DFT results

Crystal & Case & Theory & Remark & Result \\
\hline
the transition state of the gas-phase protolysis NbF5 + H2O2 → Nb(OOH)F4 + HF & singlet path & ωB97X-D3(BJ) & - & imaginary frequency magnitude 452 cm-1; sum of Hirshfeld atomic charges Σq over the fragment from reactant 1 -0.02 e \\
transition state of the gas-phase ligand exchange Zn(CH3)2 + SiH3N(CH3)2 → Zn(N(CH3)2)(CH3) + SiH3CH3 & singlet path & ωB97X-D3(BJ) & - & imaginary frequency magnitude 295 cm-1; length of the additional Zn-Si bond between the two reactants 2.61 angstrom; Mayer bond order of the additional Zn–Si bond between the two reactants 0.20; sum of Hirshfeld atomic charges Σq over the fragment from reactant 1 0.09 e \\
the transition state of the gas-phase oxidative addition Ru(dmbd)(CO)2 + CH3OH → RuH(CH3O)(dmbd)(CO)2 & singlet path; dmbd: 2,3-dimethylbutadiene & ωB97X-D3(BJ) & - & imaginary frequency magnitude 1075 cm-1; sum of Hirshfeld atomic charges Σq over the fragment from reactant 1 0.24 e \\
transition state of the gas-phase oxidative addition Rh(acac)(CO) + CH3CH2I → Rh(C2H5)(acac)I(CO) & singlet path; acac: acetylacetonate & ωB97X-D3(BJ) & - & imaginary frequency magnitude 289 cm-1; sum of Hirshfeld atomic charges Σq over the fragment from reactant 1 -0.07 e \\
saddle point of the gas-phase HfI$_{4}$ + HOSiH$_{2}$OSiH$_{2}$OH → Hf(OSiH$_{2}$OSiH$_{2}$OH)I$_{3}$ + HI reaction & singlet path; second reactant: a molecular model of a pair of neighbouring silanols; surface modeled: silica & ωB97X-D3(BJ) & another of the model's groups binds in the highest saddle, which may lie too low & imaginary frequency magnitude 626 cm-1; length of the additional Hf-O bond between the two reactants 2.31 angstrom; Mayer bond order of the additional Hf–O bond between the two reactants 0.37; sum of Hirshfeld atomic charges Σq over the fragment from reactant 1 -0.03 e \\
transition state of the gas-phase silylation Ru(CH3)Cp(CO)2 + SiH4 → Ru(SiH3)Cp(CO)2 + CH4 & singlet path & ωB97X-D3(BJ) & - & imaginary frequency magnitude 205 cm-1; length of the additional Ru-H bond between the two reactants 1.57 angstrom; Mayer bond order of the additional Ru–H bond between the two reactants 0.57; sum of Hirshfeld atomic charges Σq over the fragment from reactant 1 0.05 e \\
the transition state of the gas-phase reaction Si(OCH3)3(CH2CH2CH3) + HOSiH2OSiH2OH → Si(OCH3)2(CH2CH2CH3)(OSiH2OSiH2OH) + CH3OH & singlet path; path: proton relay through the neighboring OH; second reactant: a molecular model of a pair of neighbouring silanols; surface modeled: silica & ωB97X-D3(BJ) & - & imaginary frequency magnitude 1018 cm-1; sum of Hirshfeld atomic charges Σq over the fragment from reactant 1 0.12 e \\
TS for the homogeneous vapor-phase exchange of ligands that converts MoO$_{2}$I$_{2}$ and Zn(C$_{2}$H$_{5}$)$_{2}$ into MoO$_{2}$(C$_{2}$H$_{5}$)I and Zn(C$_{2}$H$_{5}$)I & singlet path & ωB97X-D3(BJ) & - & imaginary frequency magnitude 101 cm-1; sum of Hirshfeld atomic charges Σq over the fragment from reactant 1 0.03 e \\
transition state of the gas-phase oxygen transfer CoCp(CO) + N2O → CoOCp(CO) + N2 & triplet path, step 2 of 2 & ωB97X-D3(BJ) & - & imaginary frequency magnitude 561 cm-1; sum of Hirshfeld atomic charges Σq over the fragment from reactant 1 0.32 e; N$_{α}$ − N$_{β}$ on the first reactant fragment 1.04 \\
TS of the protolysis WOF$_{4}$(g) + CH$_{3}$OH(g) → WO(CH$_{3}$O)F$_{3}$(g) + HF(g) & singlet path & ωB97X-D3(BJ) & - & imaginary frequency magnitude 705 cm-1; sum of Hirshfeld atomic charges Σq over the fragment from reactant 1 -0.15 e \\
saddle point of the gas-phase MoF$_{6}$ + C$_{6}$H$_{5}$OH → Mo(OC$_{6}$H$_{5}$)F$_{5}$ + HF reaction & singlet path; second reactant: a molecular model of a phenolic hydroxyl; surface modeled: an oxidised carbon mask, or a resist & ωB97X-D3(BJ) & - & imaginary frequency magnitude 357 cm-1; sum of Hirshfeld atomic charges Σq over the fragment from reactant 1 -0.06 e \\
TS of the protolysis NbCl$_{5}$(g) + CH$_{3}$OH(g) → Nb(CH$_{3}$O)Cl$_{4}$(g) + HCl(g) & singlet path & ωB97X-D3(BJ) & - & imaginary frequency magnitude 758 cm-1; sum of Hirshfeld atomic charges Σq over the fragment from reactant 1 -0.03 e \\
transition state of the gas-phase protolysis Cu(acac)2 + N2H4 → Cu(NH2NH)(acac) + Hacac & doublet path; Hacac: acetylacetone (enol), acac: acetylacetonate & ωB97X-D3(BJ) & - & imaginary frequency magnitude 399 cm-1; sum of Hirshfeld atomic charges Σq over the fragment from reactant 1 -0.12 e; N$_{α}$ − N$_{β}$ on the first reactant fragment 0.66 \\
the transition state of the gas-phase ligand exchange Al(CH3)2Cl + SiH3N(CH3)2 → Al(N(CH3)2)(CH3)Cl + SiH3CH3 & singlet path & ωB97X-D3(BJ) & - & imaginary frequency magnitude 277 cm-1; length of the additional Al-Si bond between the two reactants 2.73 angstrom; Mayer bond order of the additional Al–Si bond between the two reactants 0.18; sum of Hirshfeld atomic charges Σq over the fragment from reactant 1 -0.02 e \\
transition state for gas-phase oxidative addition of HCl to Co(CO)$_{2}$(NO) to give CoHCl(CO)$_{2}$(NO) & singlet path & ωB97X-D3(BJ) & spin-contaminated & imaginary frequency magnitude 733 cm-1; sum of Hirshfeld atomic charges Σq over the fragment from reactant 1 0.18 e; magnitude of the net spin population on the first reactant's atoms 0.06 \\
saddle point of the gas-phase HfCl$_{4}$ + HOSiH$_{2}$OSiH$_{2}$OH → Hf(OSiH$_{2}$OSiH$_{2}$OH)Cl$_{3}$ + HCl reaction & singlet path; path: direct proton transfer from the second OH; second reactant: a molecular model of a pair of neighbouring silanols; surface modeled: silica & ωB97X-D3(BJ) & - & imaginary frequency magnitude 384 cm-1; length of the additional Hf-O bond between the two reactants 2.06 angstrom; Mayer bond order of the additional Hf–O bond between the two reactants 0.71; sum of Hirshfeld atomic charges Σq over the fragment from reactant 1 -0.09 e \\
the transition state of the gas-phase reaction Hf(CH3)2Cp2 + cyclo[NHSiH2NHSiH2] → Hf(NHSiH2NHSiH2CH3)(CH3)Cp2 & singlet path; second reactant: a molecular model of a silazane ring of two Si; surface modeled: silicon nitride & ωB97X-D3(BJ) & - & imaginary frequency magnitude 148 cm-1; length of the additional Hf-Si bond between the two reactants 3.25 angstrom; Mayer bond order of the additional Hf–Si bond between the two reactants 0.17; sum of Hirshfeld atomic charges Σq over the fragment from reactant 1 0.04 e \\
the transition state of the gas-phase protolysis WCl5 + (CH3)3CNH2 → W((CH3)3CNH)Cl4 + HCl & doublet path & ωB97X-D3(BJ) & - & imaginary frequency magnitude 511 cm-1; sum of Hirshfeld atomic charges Σq over the fragment from reactant 1 -0.10 e; N$_{α}$ − N$_{β}$ on the first reactant fragment 0.99 \\
TS for the homogeneous vapor-phase exchange of ligands that converts MoOCl$_{4}$ and Zn(C$_{2}$H$_{5}$)$_{2}$ into MoO(C$_{2}$H$_{5}$)Cl$_{3}$ and Zn(C$_{2}$H$_{5}$)Cl & singlet path & ωB97X-V & - & imaginary frequency magnitude 67 cm-1; length of the additional Cl-Zn bond between the two reactants 2.49 angstrom; Mayer bond order of the additional Cl–Zn bond between the two reactants 0.27; sum of Hirshfeld atomic charges Σq over the fragment from reactant 1 0.02 e \\
transition state of the gas-phase protolysis CoCp(CO)2 + CH3OH → Co(CH3O)(CO)2 + CpH & singlet path & ωB97X-D3(BJ) & - & imaginary frequency magnitude 761 cm-1; sum of Hirshfeld atomic charges Σq over the fragment from reactant 1 0.08 e \\
transition state of the gas-phase silylation CoCp(CO)2 + SiH4 → Co(SiH3)(CO)2 + CpH & triplet path & ωB97X-D3(BJ) & - & imaginary frequency magnitude 1142 cm-1; length of the additional Co-H bond between the two reactants 1.60 angstrom; Mayer bond order of the additional Co–H bond between the two reactants 0.33; sum of Hirshfeld atomic charges Σq over the fragment from reactant 1 0.11 e; N$_{α}$ − N$_{β}$ on the first reactant fragment 1.98 \\
the transition state of the gas-phase ligand exchange TiF4 + SiH(CH3)3 → TiHF3 + SiF(CH3)3 & singlet path & ωB97X-D3(BJ) & - & imaginary frequency magnitude 196 cm-1; length of the additional Ti-Si bond between the two reactants 2.96 angstrom; Mayer bond order of the additional Ti–Si bond between the two reactants 0.23; sum of Hirshfeld atomic charges Σq over the fragment from reactant 1 -0.14 e \\
transition state for the gas-phase silylation reaction SiHCl$_{3}$ + Si$_{2}$Cl$_{6}$ → SiHCl$_{2}$SiCl$_{3}$ + SiCl$_{4}$ & singlet path & ωB97X-D3(BJ) & - & imaginary frequency magnitude 201 cm-1; sum of Hirshfeld atomic charges Σq over the fragment from reactant 1 0.18 e \\
the transition state of the gas-phase protolysis NbCl5 + HN(CH3)2 → Nb(N(CH3)2)Cl4 + HCl & singlet path & ωB97X-D3(BJ) & - & imaginary frequency magnitude 577 cm-1; sum of Hirshfeld atomic charges Σq over the fragment from reactant 1 -0.06 e \\
the transition state of the gas-phase reaction Ru(C2H5)Cp(CO)2 + SiH(OSiH3)3 → Ru(Si(OSiH3)3)Cp(CO)2 + C2H6 & singlet path; second reactant: a molecular model of a hydride; surface modeled: silica & ωB97X-D3(BJ) & - & imaginary frequency magnitude 715 cm-1; length of the additional Ru-H bond between the two reactants 1.59 angstrom; Mayer bond order of the additional Ru–H bond between the two reactants 0.57; sum of Hirshfeld atomic charges Σq over the fragment from reactant 1 0.17 e \\
transition state of the gas-phase ligand exchange Ru(EtCp)2 + AlH3 → RuH(EtCp) + AlH2(EtCp) & singlet path, step 1 of 2 & ωB97X-D3(BJ) & - & imaginary frequency magnitude 400 cm-1; length of the additional Ru-Al bond between the two reactants 2.90 angstrom; Mayer bond order of the additional Ru–Al bond between the two reactants 0.24; sum of Hirshfeld atomic charges Σq over the fragment from reactant 1 0.29 e \\
TS for the homogeneous vapor-phase exchange of ligands that converts GeH$_{4}$ and Zn(C$_{2}$H$_{5}$)$_{2}$ into GeH$_{3}$CH$_{2}$CH$_{3}$ and ZnH(C$_{2}$H$_{5}$) & singlet path & ωB97X-D3(BJ) & - & imaginary frequency magnitude 390 cm-1; length of the additional Ge-Zn bond between the two reactants 2.57 angstrom; Mayer bond order of the additional Ge–Zn bond between the two reactants 0.35; sum of Hirshfeld atomic charges Σq over the fragment from reactant 1 -0.06 e \\
transition state of the gas-phase reaction Al(CH3CH(CH3)O)(CH3)2 + Si(OCH3)(OSiH3)3 → Al(OSi(OSiH3)3)(CH3CH(CH3)O)(CH3) + C2H6 & singlet path; second reactant: a molecular model of a methoxy group; surface modeled: silica & ωB97X-D3(BJ) & - & imaginary frequency magnitude 682 cm-1; length of the additional Al-C bond between the two reactants 2.74 angstrom; Mayer bond order of the additional Al–C bond between the two reactants 0.19; sum of Hirshfeld atomic charges Σq over the fragment from reactant 1 -0.05 e \\
transition state of the gas-phase silylation Rh(C2H4)2(acac) + Si2H6 → Rh(C2H4)2(SiH3) + SiH3OC(CH3)(CHC(CH3)(O)) & singlet path, step 1 of 2; acac: acetylacetonate & ωB97X-D3(BJ) & - & imaginary frequency magnitude 152 cm-1; length of the additional Rh-Si bond between the two reactants 2.87 angstrom; Mayer bond order of the additional Rh–Si bond between the two reactants 0.21; sum of Hirshfeld atomic charges Σq over the fragment from reactant 1 0.14 e \\
transition state for gas-phase oxidative addition of HCl to Pt(CH$_{3}$)$_{2}$(CO) to give PtH(CH$_{3}$)$_{2}$Cl(CO) & singlet path & ωB97X-D3(BJ) & - & imaginary frequency magnitude 672 cm-1; sum of Hirshfeld atomic charges Σq over the fragment from reactant 1 0.18 e \\
transition state of the gas-phase reaction Hf(N(CH3)2)3Cp + SiH3NHSiH3 → Hf(N(SiH3)2)(N(CH3)2)3 + CpH & singlet path; second reactant: a molecular model of an imide bridge; surface modeled: silicon nitride & ωB97X-D3(BJ) & - & imaginary frequency magnitude 1236 cm-1; length of the additional Hf-Si bond between the two reactants 3.04 angstrom; Mayer bond order of the additional Hf–Si bond between the two reactants 0.16; sum of Hirshfeld atomic charges Σq over the fragment from reactant 1 0.08 e \\
transition state of the gas-phase reaction HfCpCl3 + Si(OCH3)(OSiH3)3 → Hf(CH3O)CpCl2 + SiCl(OSiH3)3 & singlet path; second reactant: a molecular model of a methoxy group; surface modeled: silica & ωB97X-D3(BJ) & another of the model's groups binds in the highest saddle, which may lie too low & imaginary frequency magnitude 80 cm-1; length of the additional Hf-O bond between the two reactants 2.33 angstrom; Mayer bond order of the additional Hf–O bond between the two reactants 0.29; sum of Hirshfeld atomic charges Σq over the fragment from reactant 1 0.01 e \\